First-principles data

Al3 As2 P1 in Imm2, No. 44, P = 4 GPa by DFT (PBEsol) (remark: without LO-TO splitting) => ω_max(Γ) 445 1/cm
Ba2 Ge1 Hg1 in Fm-3m, No. 225 by DFT-LDA (remark: without LO-TO splitting) => ω_max(Γ) 105 1/cm
Cd1 F1 I2 Tl1 in P21/m, No. 11, lattice parameters set to TlCdFBr2 values by rVV10 (remark: without LO-TO splitting) => ω_max(Γ) 322 1/cm
K1 Rb1 Sn1 Zn1 in P21/m, No. 11, (001)-plane biaxial strain: +3.6%, cell clamped out of plane by r2SCAN meta-GGA (remark: without LO-TO splitting) => ω_max(Γ) 228 1/cm
Bi1 I1 O6 Rb2 in Fm-3m, No. 225 by DFT-LDA (remark: without LO-TO splitting) => ω_max(Γ) 623 1/cm
rhombohedral BiAlO3 in R3c, +1.6% biaxial strain in the (11-20) plane by r2SCAN meta-GGA (remark: without LO-TO splitting) => ω_max(Γ) 731 1/cm
Co2 Ga1 Y3 in P4/mmm, No. 123 by HSE06 hybrid DFT (remark: without LO-TO splitting) => ω_max(Γ) 183 1/cm
Ca2 Ge1 Si1 Zn2 in P-6m2, No. 187 by HSE06 hybrid DFT (remark: without LO-TO splitting) => ω_max(Γ) 311 1/cm